r2SCAN gives the 10 O atoms (those within 4 Å of the defect) at an O vacancy holding one H (charge +1; as H on metal; the missing O was bonded to 1 In, 1 Ga and 2 Zn; nearest metals Ga at 1.9 Å, Zn at 2.0 Å, In at 2.3 Å, Zn at 2.6 Å and Ga at 3.5 Å) in InGaZnO4 in a low-density amorphous state at 5.53 g/cm³ (remark: not checked against measurements; a learned potential made the glass; without the cell's charged background, about 0.2 eV higher per unit of positive charge) a mean O 1s ΔBE (initial state, same atoms, defective minus defect-free) of 0.23 eV.
r2SCAN predicts that the 9 non-hydroxyl O atoms (those within 4 Å of the defect) at interstitial H (charge -1; as a hydroxyl; nearest metals In at 2.5 Å, In at 2.7 Å, Zn at 2.7 Å, In at 2.8 Å and Ga at 3.0 Å) in non-crystalline In–Ga–Zn oxide with [In]:[Ga]:[Zn] = 2:1:1 (remark: not checked against measurements; a learned potential made the glass; metals trap two of the electrons, and in HSE06 such forms are almost never as stable as charge +1; includes a lasting rearrangement of the glass; without the cell's charged background, about 0.2 eV higher per unit of positive charge) has a mean O 1s ΔBE (initial state, same atoms, defective minus defect-free) of 0.24 eV.
r2SCAN predicts that the 11 O atoms (those within 4 Å of the defect) at interstitial H (charge -1; as H on metal; nearest metals In at 1.7 Å, Ga at 2.5 Å, Ga at 2.6 Å, Ga at 3.3 Å and Ga at 3.3 Å) in amorphous In-Ga-Zn oxide (In:Ga:Zn = 2:2:1) (remark: not checked against measurements; a learned potential made the glass; the structure isn't a minimum in HSE06; usually not the lowest form at this charge; without the cell's charged background, about 0.2 eV higher per unit of positive charge) has a mean O 1s ΔBE (initial state, same atoms, defective minus defect-free) of -0.23 eV.
PBEsol on r²SCAN geometries gives the model's 3 O atoms bonded to three W and two Hf in the amorphous HfO2 in a stack of W(110)/amorphous HfO2/W(110) with an excess of 6.2 O atoms nm⁻² (remark: atoms' shifts narrowly missed their lab check; one small model of the interface; the stack has a lower, rebuilt form; the shift's zero is unsure by a few tenths of an eV) a site-averaged initial-state O 1s XPS shift relative to the mean line 3 to 5.5 Å away from the metal in amorphous HfO2 of 1.08 eV, a minimum initial-state O 1s core-level shift relative to the mean line in amorphous HfO2 3 to 5.5 Å from the metal of 0.94 eV and a highest O 1s binding energy shift in the initial-state approximation, relative to the average binding energy in amorphous HfO2 at 3–5.5 Å from the metal of 1.34 eV.
r2SCAN predicts that the 13 O atoms (those within 4 Å of the defect) at interstitial H (charge -1; as H on metal; nearest metals Zn at 1.7 Å, Zn at 1.7 Å, Ga at 2.5 Å, Zn at 3.0 Å and Ga at 3.2 Å) in amorphous In-Ga-Zn oxide (In:Ga:Zn = 1:1:2) (remark: not checked against measurements; a learned potential made the glass; usually not the lowest form at this charge; without the cell's charged background, about 0.2 eV higher per unit of positive charge) has a mean O 1s ΔBE (initial state, same atoms, defective minus defect-free) of -0.19 eV.
r2SCAN gives the 9 non-hydroxyl O atoms (those within 4 Å of the defect) at interstitial H (charge +1; as a hydroxyl; nearest metals In at 2.5 Å, In at 2.6 Å, Zn at 2.8 Å, In at 3.1 Å and Ga at 3.3 Å) in non-crystalline In–Ga–Zn oxide with [In]:[Ga]:[Zn] = 10:1:1 (remark: not checked against measurements; a learned potential made the glass; without the cell's charged background, about 0.2 eV higher per unit of positive charge) a mean O 1s ΔBE (initial state, same atoms, defective minus defect-free) of 0.12 eV.
r2SCAN gives the 12 O atoms (those within 4 Å of the defect) at an O vacancy (charge +2; the missing O was bonded to 3 In; nearest metals In at 2.1 Å, In at 2.5 Å, In at 3.3 Å, In at 3.4 Å and In at 3.5 Å) in In2O3 in the amorphous state (remark: not checked against measurements; a learned potential made the glass; includes a lasting rearrangement of the glass; without the cell's charged background, about 0.2 eV higher per unit of positive charge) a mean O 1s ΔBE (initial state, same atoms, defective minus defect-free) of 0.24 eV.
r2SCAN predicts that the 11 non-hydroxyl O atoms (those within 4 Å of the defect) at interstitial H (charge -1; as a hydroxyl; nearest metals Zn at 2.5 Å, Ga at 2.6 Å, In at 2.8 Å, In at 2.9 Å and In at 3.0 Å) in amorphous In-Ga-Zn oxide (In:Ga:Zn = 2:3:1) (remark: not checked against measurements; a learned potential made the glass; metals trap two of the electrons, and in HSE06 such forms are almost never as stable as charge +1; includes a lasting rearrangement of the glass; without the cell's charged background, about 0.2 eV higher per unit of positive charge) has a mean O 1s ΔBE (initial state, same atoms, defective minus defect-free) of 0.00 eV.
PBEsol on HSE06 geometries gives the model's 36 O atoms bonded to one C and one Si in the amorphous SiO2 in a stack of SiO2 on diamond(111) (remark: atoms' shifts narrowly missed their lab check; one small model of the interface) an average initial-state oxygen 1s core-level binding energy shift with respect to the mean line position within the amorphous SiO2 of -0.83 eV, a minimum initial-state ΔBE(O 1s) vs. mean line in the a-SiO2 interior of -1.06 eV and a maximum initial-state O 1s binding energy minus the corresponding average inside the amorphous SiO2 of -0.58 eV.
r2SCAN gives the 13 O atoms (those within 4 Å of the defect) at interstitial H (charge -1; as H on metal; nearest metals In at 1.8 Å, Zn at 1.8 Å, Ga at 2.8 Å, In at 2.9 Å and Zn at 3.0 Å) in amorphous In-Ga-Zn oxide (In:Ga:Zn = 4:2:3) (remark: not checked against measurements; a learned potential made the glass; usually not the lowest form at this charge; without the cell's charged background, about 0.2 eV higher per unit of positive charge) a mean O 1s ΔBE (initial state, same atoms, defective minus defect-free) of -0.18 eV.
PBEsol on r²SCAN geometries gives the model's 4 O atoms bonded to one Hf and one Ti in the monoclinic HfO2(010) in a stack of monoclinic HfO2(010) sandwiched between TiN(001) electrodes with an excess of 3.7 O atoms/nm² (remark: atoms' shifts narrowly missed their lab check; one small model of the interface; the shift's zero is unsure by a few tenths of an eV) an average oxygen 1s binding-energy shift without final-state effects, measured from the mean line position in monoclinic HfO2(010) at a distance of 3 to 5.5 Å from the metal of -0.23 eV, a min ΔE_init(O 1s) relative to the mean binding energy 3–5.5 Å from the metal in monoclinic HfO2(010) of -0.25 eV and an upper end of the range of initial-state oxygen 1s XPS shifts from the mean peak position in monoclinic HfO2(010) at a distance of 3 to 5.5 Å from the metal of -0.22 eV.
PBEsol on HSE06 geometries gives the model's 84 O atoms bonded to two Si in the amorphous SiO2 in a stack of SiO2 on (111) silicon (remark: atoms' shifts narrowly missed their lab check; one small model of the interface) an average initial-state oxygen 1s core-level binding energy shift with respect to the mean line position within the amorphous SiO2 of 0.02 eV, a minimum initial-state ΔBE(O 1s) vs. mean line in the a-SiO2 interior of -0.31 eV and a maximum initial-state O 1s binding energy minus the corresponding average inside the amorphous SiO2 of 0.23 eV.
r2SCAN gives the 13 O atoms (those within 4 Å of the defect) at an O vacancy (charge 0; the missing O was bonded to 3 In; nearest metals In at 1.7 Å, In at 1.8 Å, In at 2.8 Å, In at 3.3 Å and In at 3.7 Å) in amorphous indium-zinc oxide (2:1 In:Zn) (remark: not checked against measurements; a learned potential made the glass) a mean O 1s ΔBE (initial state, same atoms, defective minus defect-free) of -0.05 eV.
r2SCAN gives the 10 O atoms (those within 4 Å of the defect) at interstitial H (charge -1; as H on metal; nearest metals Zn at 1.7 Å, Zn at 1.7 Å, Zn at 2.6 Å, Ga at 2.6 Å and Zn at 3.4 Å) in amorphous Ga-Zn oxide (Ga:Zn = 1:2) (remark: not checked against measurements; a learned potential made the glass; usually not the lowest form at this charge; without the cell's charged background, about 0.2 eV higher per unit of positive charge) a mean O 1s ΔBE (initial state, same atoms, defective minus defect-free) of -0.17 eV.
r2SCAN predicts that the 11 non-hydroxyl O atoms (those within 4 Å of the defect) at interstitial H (charge +1; as a hydroxyl; nearest metals Zn at 2.1 Å, Zn at 2.4 Å, In at 2.6 Å, In at 2.7 Å and Zn at 2.7 Å) in amorphous In-Zn oxide (In:Zn = 1:3) (remark: not checked against measurements; a learned potential made the glass; includes a lasting rearrangement of the glass; without the cell's charged background, about 0.2 eV higher per unit of positive charge) has a mean O 1s ΔBE (initial state, same atoms, defective minus defect-free) of 0.08 eV.
r2SCAN predicts that the 90 O atoms in amorphous indium-zinc oxide (1:1 In:Zn) (defect-free, melt-quenched sample 2) (remark: not checked against measurements; a learned potential made the glass) has a mean initial-state 1s binding energy of the 20 O atoms bound to 1 In and 3 Zn minus that of all O atoms of 0.02 eV.
r2SCAN gives the 13 O atoms (those within 4 Å of the defect) at interstitial H (charge -1; as H on metal; nearest metals Zn at 1.8 Å, In at 1.8 Å, Zn at 3.0 Å, Ga at 3.0 Å and In at 3.0 Å) in non-crystalline In–Ga–Zn oxide with [In]:[Ga]:[Zn] = 2:1:2 (remark: not checked against measurements; a learned potential made the glass; usually not the lowest form at this charge; includes a lasting rearrangement of the glass; without the cell's charged background, about 0.2 eV higher per unit of positive charge) a mean O 1s ΔBE (initial state, same atoms, defective minus defect-free) of 0.00 eV.
r2SCAN predicts that the 14 non-hydroxyl O atoms (those within 4 Å of the defect) at interstitial H (charge +1; as a hydroxyl; nearest metals Ga at 2.5 Å, In at 2.6 Å, Zn at 2.7 Å, Ga at 2.9 Å and Ga at 3.3 Å) in amorphous In-Ga-Zn oxide (In:Ga:Zn = 1:3:2) (remark: not checked against measurements; a learned potential made the glass; without the cell's charged background, about 0.2 eV higher per unit of positive charge) has a mean O 1s ΔBE (initial state, same atoms, defective minus defect-free) of 0.15 eV.
r2SCAN predicts that the 12 O atoms (those within 4 Å of the defect) at an O vacancy (charge 0; the missing O was bonded to 3 Ga; nearest metals Ga at 1.4 Å, Ga at 1.6 Å, Ga at 2.1 Å, Ga at 2.8 Å and Ga at 3.4 Å) in non-crystalline In–Ga–Zn oxide with [In]:[Ga]:[Zn] = 1:4:1 (remark: not checked against measurements; a learned potential made the glass) has a mean O 1s ΔBE (initial state, same atoms, defective minus defect-free) of 0.02 eV.
PBEsol on HSE06 geometries predicts that the model's 5 O atoms bonded to three Y and one Si in the amorphous SiO2 in a stack of amorphous Y2O3 on amorphous SiO2 (remark: atoms' shifts narrowly missed their lab check; one small model of the interface; includes this model's interface dipole) has an average initial-state oxygen 1s core-level binding energy shift with respect to the mean line position within the amorphous Y2O3 of 0.94 eV, a minimum initial-state ΔBE(O 1s) vs. mean line in the a-Y2O3 interior of 0.59 eV and a maximum initial-state O 1s binding energy minus the corresponding average inside the amorphous Y2O3 of 1.18 eV.
r2SCAN predicts that the 11 O atoms (those within 4 Å of the defect) at interstitial H (charge -1; as H on metal; nearest metals Zn at 1.6 Å, Zn at 1.7 Å, Zn at 2.2 Å, Zn at 2.8 Å and Zn at 3.2 Å) in amorphous gallium-zinc oxide (1:5 Ga:Zn) (remark: not checked against measurements; a learned potential made the glass; usually not the lowest form at this charge; includes a lasting rearrangement of the glass; without the cell's charged background, about 0.2 eV higher per unit of positive charge) has a mean O 1s ΔBE (initial state, same atoms, defective minus defect-free) of -0.14 eV.
r2SCAN predicts that the 11 O atoms (those within 4 Å of the defect) at interstitial H (charge -1; as H on metal; nearest metals Ga at 1.7 Å, In at 2.0 Å, In at 2.7 Å, Ga at 3.0 Å and In at 3.6 Å) in amorphous indium-gallium oxide (1:1 In:Ga) (remark: not checked against measurements; a learned potential made the glass; usually not the lowest form at this charge; without the cell's charged background, about 0.2 eV higher per unit of positive charge) has a mean O 1s ΔBE (initial state, same atoms, defective minus defect-free) of -0.12 eV.
PBEsol on r²SCAN geometries predicts that the model's 65 O atoms bonded to two Ta in the amorphous Ta2O5 in a stack of a-Ta2O5 between two TiN(001) contacts (5.2 extra O/nm²) (remark: atoms' shifts narrowly missed their lab check; one small model of the interface; the shift's zero is unsure by a few tenths of an eV) has a site-averaged initial-state O 1s XPS shift relative to the mean line 3 to 5.5 Å away from the metal in amorphous Ta2O5 of -0.08 eV, a minimum initial-state O 1s core-level shift relative to the mean line in amorphous Ta2O5 3 to 5.5 Å from the metal of -0.73 eV and a highest O 1s binding energy shift in the initial-state approximation, relative to the average binding energy in amorphous Ta2O5 at 3–5.5 Å from the metal of 0.84 eV.
r2SCAN gives the 11 O atoms (those within 4 Å of the defect) at an O vacancy holding one H (charge +1; as H on metal; the missing O was bonded to 2 Ga and 2 Zn; nearest metals Ga at 1.8 Å, Zn at 2.1 Å, Ga at 2.4 Å, Zn at 2.6 Å and Ga at 3.4 Å) in amorphous gallium-zinc oxide (2:1 Ga:Zn) (remark: not checked against measurements; a learned potential made the glass; without the cell's charged background, about 0.2 eV higher per unit of positive charge) a mean O 1s ΔBE (initial state, same atoms, defective minus defect-free) of 0.07 eV.
r2SCAN predicts that the 108 O atoms in Ga2O3 in the amorphous state (defect-free, melt-quenched sample 4) (remark: not checked against measurements; a learned potential made the glass) has a mean initial-state O 1s BE shift of the 97 atoms with 3 Ga nearest neighbors (vs. the overall O mean) of 0.00 eV and a mean initial-state O 1s BE shift of the 9 atoms with 4 Ga nearest neighbors (vs. the overall O mean) of 0.12 eV.
r2SCAN predicts that the 16 non-hydroxyl O atoms (those within 4 Å of the defect) at interstitial H (charge -1; as a hydroxyl; nearest metals Ga at 2.4 Å, In at 2.5 Å, In at 2.8 Å, Ga at 2.9 Å and Ga at 3.0 Å) in amorphous In-Ga oxide (In:Ga = 1:2) (remark: not checked against measurements; a learned potential made the glass; it may ionize in a larger cell; metals trap two of the electrons, and in HSE06 such forms are almost never as stable as charge +1; without the cell's charged background, about 0.2 eV higher per unit of positive charge) has a mean O 1s ΔBE (initial state, same atoms, defective minus defect-free) of -0.06 eV.
r2SCAN gives the 12 non-hydroxyl O atoms (those within 4 Å of the defect) at interstitial H (charge -1; as a hydroxyl; nearest metals Ga at 2.4 Å, Ga at 2.4 Å, Zn at 2.9 Å, Ga at 2.9 Å and Ga at 3.3 Å) in amorphous Ga-Zn oxide (Ga:Zn = 5:1) (remark: not checked against measurements; a learned potential made the glass; metals trap two of the electrons, and in HSE06 such forms are almost never as stable as charge +1; without the cell's charged background, about 0.2 eV higher per unit of positive charge) a mean O 1s ΔBE (initial state, same atoms, defective minus defect-free) of -0.03 eV.
r2SCAN gives the 10 O atoms (those within 4 Å of the defect) at interstitial H (charge -1; as H on metal; nearest metals In at 1.9 Å, In at 2.0 Å, Ga at 2.8 Å, Ga at 3.2 Å and In at 3.4 Å) in amorphous In-Ga oxide (In:Ga = 3:1) (remark: not checked against measurements; a learned potential made the glass; usually not the lowest form at this charge; without the cell's charged background, about 0.2 eV higher per unit of positive charge) a mean O 1s ΔBE (initial state, same atoms, defective minus defect-free) of -0.15 eV.